| crystal | space group | theory | remark | mixing energy relative to InSb and GaSb in the Fm-3m structure [meV per atom] |
|---|---|---|---|---|
| In3GaSb4 | Pm-3m | DFT (r2SCAN) | doubtful: the cell and its end members may not have kept one structure | 22.36 |
| InGa3Sb4 | Pm-3m | DFT (PBEsol) | doubtful: the cell and its end members may not have kept one structure | 24.73 |